PET-MAD-S 1.6 (machine-learned potential) gives As2SbSe6 [C2/c, monoclinic] (remark: without LO-TO splitting) a highest-frequency Γ mode without LO–TO splitting of 229 cm⁻¹.